Task: estimate the ωB97M-V//ωB97X-D3(BJ) result for gaseous W(NO) (name: nitrosyltungsten) (remark: a ground state's spin is unsure; spin-contaminated).
Answer: ground-state spin multiplicity 4

Task: estimate the HSE06 result for Au on Si's site next to B on Si's site in diamond cubic Si (Fd-3m) (charge +1, spin 1/2, about C3v symmetry, nucleus: B with 3 Si at 2.06 Å and 1 Au at 2.23 Å, part of the defect and with the most spin) (remark: sensitive to the k-mesh; in a test radical the isotropic part was over 25% off the all-electron value).
Answer: isotropic ¹¹B hyperfine coupling a 24.0 MHz and axial ¹¹B hyperfine coupling b (A∥ = a + 2b) 17.5 MHz

Q: What does r2SCAN+rVV10 give for the reaction MoO2Cl2 → MoO2Cl* + Cl* at a full inhibitor layer of acetylacetone (enol) (bound by Hacac → C5H7O2* + ½ H2; 2.7 per nm²) on Cu (111), bare (1.48 nm² supercell) (remark: not checked against measurements; the inhibitors move aside, over an unknown barrier)?
A: The reaction energy (from the separated reactants to the adsorbed products) is -2.05 eV.

Q: What does LDA give for anatase TiO2 with 1 Al for Ti and 1 V for Ti in 16 formula units (lowest arrangement found, stress-free, space group P1, the ideal anatase cell's axes a ≤ b) (remark: not checked against measurements; includes local shifts around the defects)?
A: The mean polar displacement of Ti along a is 0.005 Å, the mean polar displacement of Ti along b is 0.003 Å and the mean polar displacement of Ti along c is 0.006 Å.

Task: estimate the LAK result for F interstitial in an Ru(0001)/amorphous HfO2/Ru(0001) stack (interface #1, 2.1 Å from the electrode's outermost atomic layer, 10.5×10¹³/cm²) (remark: one site in one model).
Answer: number of Bader electrons that the electrode gains from the defect -0.61 and Bader charge of the F atom -0.79 e

Q: What does DD-r2SCAN give for interstitial O in 4H-SiC (P63mc) (net spin 1 μB at charge +1 and 0 μB at charge 0, in a metastable form at charge 0) (remark: other motions may carry the capture; from an extrapolated curve; such barriers missed their lab check, and real ones can be far lower)?
A: The Marcus capture barrier (electron capture at charge +1) is 0.35 eV.

Q: What does scalar-relativistic ωB97M-V give for the Cu–Sn pair (neutral atoms, isolated) (lowest electronic state found, relative to the separated-atom limit) (remark: not checked against measurements)?
A: The interaction energy (1.3 Å apart) is 39.36 eV, the interaction energy (1.4 Å apart) is 24.67 eV, the interaction energy (1.5 Å apart) is 15.33 eV, the interaction energy (1.6 Å apart) is 9.205 eV, the interaction energy (1.8 Å apart) is 2.395 eV and the interaction energy (2 Å apart) is -0.500 eV.

Q: What does HSE06 give for interstitial O near the interface of SiO2 on Si3N4 (2.4 Å into the amorphous Si3N4 from interface 1, bonded to 2 Si at charge 0, bonded to 2 Si at charge -2) (remark: one site in one model; this method missed its lab check)?
A: The effective correlation energy U (charge -1) is -0.89 eV.

Task: estimate the LAK on r2SCAN geometries result for an In atom (bonded to 5 O at 2.10 to 2.41 Å) in amorphous In-Ga-Zn oxide (In:Ga:Zn = 4:2:3) (defect-free, quenched sample 2) (remark: such values missed their lab check, which had only other elements; a learned potential made the glass; the sign means little, as η is near 1).
Answer: quadrupole coupling C_Q of ¹¹⁵In 256 MHz

Q: What does transition-state theory on rev-vdW-DF2//r2SCAN+rVV10 give for MoCl5 adsorbed on a full inhibitor layer of acetic acid (bound by AcOH → C2H3O2* + ½ H2; 5.6 per nm²) on TiN(100) (clean surface) (cell footprint 1.78 nm², gas pressure set to 10 Pa) (remark: not checked against measurements; each molecule is taken to wait as the bound ion; the adsorbed precursor is ionized, so this holds only at about one per cell; with estimated vibrations)?
A: The log10 of the equilibrium fractional coverage by the intact molecule, ignoring reactions (400 °C) is -2.9.

Task: estimate the r2SCAN+rVV10 result for the reaction Si-O + H2O → Si-OH + H-O of one molecule with one Si-O bond in a-SiO2 after densification (unreacted molecule beside one Si–O bond (1.65 Å, chosen for a low saddle-point energy), Si under attack 4-fold coordinated by O, leaving O 2-fold by Si at 123° to the bond) (remark: the glass is a bond-switching model).
Answer: distance from the attacked Si to the leaving O 1.73 Å, distance from the attacked Si to the molecule's O 1.84 Å, distance from the molecule's O to the transferred H 0.99 Å and distance from the leaving O to the transferred H 2.23 Å

Q: What does r2SCAN with half a core hole give for an O atom (neighbours Zn at 1.96 Å (which has 4 O), Ga at 1.99 Å (3 O), Zn at 2.00 Å (4 O), Zn at 2.09 Å (4 O); 3.05 Å from the defect) at an O vacancy (charge 0; the missing O was bonded to 1 In, 1 Ga and 1 Zn; nearest metals Ga at 1.5 Å, Zn at 1.7 Å, In at 2.4 Å, Zn at 3.2 Å and In at 3.7 Å) in amorphous In-Ga-Zn oxide (In:Ga:Zn = 5:1:6) (1 eV broadening, energy scale calibrated to ZnO's measured peak) (remark: such values missed their lab check; a learned potential made the glass)?
A: The onset of the O K-edge absorption (where the cross-section reaches 0.25 Mb) is 531.95 eV, the centroid of the O K-edge absorption (over 528 to 548 eV) is 538.63 eV, the peak energy of the O K-edge absorption (1st of 2 peaks) is 536.4 eV and the peak energy of the O K-edge absorption (2nd of 2 peaks) is 545.8 eV.

Q: What does rev-vdW-DF2//r2SCAN+rVV10 give for HfCl4 adsorbed on a full inhibitor layer of acetic acid (bound by AcOH + OH* → C2H3O2* + H2O; 6.7 per nm²), less one molecule per cell, on OH-terminated amorphous HfO2 (6.7 OH nm⁻²) (1.19 nm² supercell) (remark: not checked against measurements; one patch of a glass that a learned potential made)?
A: The molecular adsorption energy (negative if bound) is -1.39 eV.

Task: estimate the r2SCAN+rVV10 result for monoclinic (P21/c) ZrO2 with Y on 12.5% of the cation sites and compensating vacancies on 3.12% of the O sites, with the dopants filling adjacent cation planes in turn, normal to the polar phase's b axis (stress-free, Zr28Y4O62 cell).
Answer: effective coordination number of Y 6.1, mean bond length of Y 2.239 Å, effective coordination number of Zr 6.6, mean bond length of Zr 2.140 Å, effective coordination number of O 3.4 and mean bond length of O 2.149 Å

Q: What does PBEsol give for V_LuV_Si in orthorhombic LuSi (Cmcm) (remark: the same calculation in r2SCAN missed its lab check on diffusion in compounds)?
A: The effective formation energy (stoichiometric crystal at 300 °C) is 3.76 eV.

Task: estimate the optB86b-vdW on r2SCAN geometries result for a lithium-for-tantalum substitution in cubic TaC (Fm-3m) (chemical potentials bounded by the elemental phases or spontaneous vacancy formation, competing compounds not considered) (remark: not checked against measurements; may not be converged with the cell's size).
Answer: solution energy (Ta-rich, Li from bulk Li) 0.77 eV and solution energy (C-rich, Li from bulk Li) 0.18 eV

Task: estimate the LAK on r2SCAN geometries result for the O atom (of those within 4 Å) whose 1s level changes most at interstitial H (charge -1) in amorphous In-Ga-Zn oxide (In:Ga:Zn = 2:1:3) (remark: such values missed their lab check; a learned potential made the glass; some sites aren't minima in HSE06; some sites include a lasting rearrangement of the glass; most sites probably have a lower form).
Answer: size of the quadrupole coupling C_Q of ¹⁷O (mean over 8 sites) 3.41 MHz, size of the quadrupole coupling C_Q of ¹⁷O (lowest of 8 sites) 1.74 MHz, size of the quadrupole coupling C_Q of ¹⁷O (highest of 8 sites) 5.12 MHz and scatter (1σ) of the size of the quadrupole coupling C_Q of ¹⁷O (over 8 sites) 1.16 MHz

Task: estimate the LC-ωPBE-D3(BJ)/SMD//B3LYP-D4 result for the aqueous cleavage of the Ge-F bond of [GeF5-F]²⁻ by water (helped by HF) (3 further explicit waters, etchant at 1 mol/L, an alternative to the lowest path found, dissociative path) (remark: this method missed its lab check; continuum solvation is poor at so high a charge).
Answer: Gibbs energy barrier at 25 °C (largest rise from the reactants or any minimum reached first) 87.8 kJ/mol

Task: estimate the harmonic transition-state theory on RPBE//rev-vdW-DF2 result for CHOH* → COH* + H* on the Mo/N-terminated β-Mo2N(001) surface (remark: the program warned about an electronic state; only an estimate, as no saddle converged).
Answer: log10 of the forward rate constant in s⁻¹ (200 °C) 11.4, log10 of the forward rate constant in s⁻¹ (300 °C) 11.7 and log10 of the forward rate constant in s⁻¹ (400 °C) 11.9

Q: What does ωB97M-V//ωB97X-D3(BJ) give for the gas-phase dissociative ionization e⁻ + HfCl2(OtBu) → HfCl2 + OtBu⁺ (rearranged) + 2 e⁻ (remark: not checked against measurements)?
A: The thermochemical threshold energy at 0 K is 11.07 eV.

Q: What does ωB97M-V/SMD//B3LYP-D4 give for the aqueous cleavage of the Si-Si bond of SiH2(OH)-Si(OH)3 (a cluster model of silicon) by OH⁻ (3 further explicit waters, etchant at 1 mol/L, associative path) (remark: this method missed its lab check)?
A: The Gibbs energy of the product complex relative to the separated reactants (25 °C) is -147.4 kJ/mol.

Q: What does PBEsol on r2SCAN+rVV10 geometries give for a SrTiO3–LaScO3 perovskite superlattice with (111) orientation (1 and 1 cation planes in turn, stress-free, space group Pc, pseudocubic axes a ≤ b ≤ c) (remark: not checked against measurements)?
A: The mean Born effective charge of Sr along a is 2.45 e, the mean Born effective charge of Sr along b is 2.54 e, the mean Born effective charge of Sr along c is 2.54 e, the mean Born effective charge of La along a is 4.18 e, the mean Born effective charge of La along b is 4.32 e and the mean Born effective charge of La along c is 4.32 e.

Task: estimate the optB88-vdW//rev-vdW-DF2 result for Pt(111) with adsorbed C2H4 (remark: the same calculation in rev-vdW-DF2 missed its lab check on binding energies).
Answer: harmonic free energy of adsorption at 10 Pa (200 °C) -0.20 eV, harmonic free energy of adsorption at 10 Pa (300 °C) 0.06 eV and harmonic free energy of adsorption at 10 Pa (400 °C) 0.31 eV

Q: What does ωB97M-V/SMD//B3LYP-D4 with no outer waters give for the reaction [Cu(H2O)6]²⁺ + C6H5O7³⁻ ⇌ [Cu(C6H5O7)(H2O)3]⁻ + 3 H2O in aqueous solution (ligand, in any protonation state: citrate) (remark: this method missed its lab check; the method's mean absolute error on like measurements is 8.1 log units)?
A: The log10 of the binding constant at 25 °C is 22.1 and the standard Gibbs energy of reaction at 25 °C is -126.4 kJ/mol.

Task: estimate the PBE0-D3(BJ) result for gaseous Zr(NMe2)3(OH).
Answer: dipole moment 0.52 D, HOMO energy -5.89 eV, calculated HOMO-LUMO gap 5.56 eV, zero-point energy 670.1 kJ/mol, standard entropy at 298 K 588 J/(mol K) and harmonic wavenumber of the strongest infrared band 2964 cm-1

Q: What does r²SCAN give for a pair made of a chlorine-for-oxygen substitution and a carbon-for-oxygen substitution in monoclinic Ga2O3 (charge -1, on the O site with 4 Ga at 1.87 to 2.07 Å and the O site with 3 Ga at 1.84 to 1.94 Å, atom: Cl with 3 Ga at 2.20 to 2.50 Å and 2 O at 2.79 Å, part of the defect)?
A: The Bader charge of Cl (ground state) is -0.66 e.

Task: estimate the r2SCAN+rVV10 result for Gd-doped layered hexagonal AlN (16.7% of cation sites, layers held flat) (wz (0001) in-plane lattice, ε∥ = +3%, 1 SQS, Al40Gd8N48) (remark: the same calculation in HSE06 missed its lab check; 4f levels left out).
Answer: calculated band gap (counting any defect levels) 2.20 eV

Task: estimate the PBEsol result for a supported Re_4 cluster on a graphene sheet (unreacted on the surface) (remark: the same calculation in r2SCAN+rVV10 missed its lab check).
Answer: energy of the heaped or upright form less the flat-lying form -0.89 eV

Task: estimate the r²SCAN result for a pair made of a substitutional silicon atom and a substitutional nitrogen atom in diamond-cubic Ge (at the experimental lattice parameters, charge state -1).
Answer: Bader charge of Ge (mean over 2 atoms 2.6 Å from the defect's centre) 0.47 e, Bader charge of Ge (one atom 2.7 Å from the defect's centre) -0.11 e, Bader charge of Ge (mean over 2 atoms 3.1 Å from the defect's centre) -0.07 e, Bader charge of Ge (one atom 3.2 Å from the defect's centre) 0.00 e, Bader charge of Ge (mean over 4 atoms 3.8 Å from the defect's centre) -0.01 e and Bader charge of Ge (one atom 4.0 Å from the defect's centre) -0.01 e

Q: What does r²SCAN give for an SnS-type monolayer of SnSe (at +1% biaxial strain, relaxed from a polar start) (remark: not checked against measurements)?
A: The calculated band gap is 1.60 eV.

Q: What does PBEsol on HSE06 geometries give for a nitrogen vacancy in beta-Si3N4 (charge 0, spin 1/2, on the N site with 3 Si at a mean 1.73 Å, about Cs symmetry, nucleus: N with 3 Si at 1.73 to 1.76 Å, 4.25 Å from the atom with the most spin, mean of 2 alike)?
A: The isotropic ¹⁴N hyperfine coupling a is 6.72 MHz, the axial ¹⁴N hyperfine coupling b (A∥ = a + 2b) is 0.96 MHz, the quadrupole coupling eQVzz/h of ¹⁴N is -2.24 MHz and the net spin on the atom (in its Voronoi cell) is 0.021 electrons.

Task: estimate the r2SCAN-D4/SMD//B3LYP-D4 with no outer waters result for [Cr(H2O)6]^3+ + C2O4^2- = [Cr(C2O4)(H2O)4]^+ + 2 H2O (aqueous) (ligand, in any protonation state: oxalate) (remark: the same calculation in ωB97M-V/SMD missed its lab check; the method's mean absolute error on like measurements is 8.8 log units).
Answer: log10 of the binding constant at 25 °C 27.5